Simulation summary

With DFT-r2SCAN, we obtain for Pd2Cu11Zn7 in P4/mmm a volume per atom of 12 Å3/atom. With DFT-r2SCAN, we obtain for Ti3TaRe4 in Im-3m a volume per atom of 15 Å3/atom. With r²SCAN+rVV10, we obtain for Sc3As2Te in P-3m1 a volume per atom of 22 Å3/atom. With DFT-r2SCAN, we obtain for UCrC2 in Pnma a volume per atom of 12 Å3/atom. With r²SCAN+rVV10, we obtain for Hg2CdZnSeS3 in P1 a volume per atom of 24 Å3/atom. With DFT-r2SCAN, we obtain for FeCo3Ni2 in Cmmm a volume per atom of 11 Å3/atom. Calculations on Bi2Ti2O7 in Ima2 with r²SCAN+U yield a volume per atom of 13 Å3/atom. Calculations on Cs2Sr2SbAsO6 in P3 with DFT-r2SCAN yield a volume per atom of 22 Å3/atom.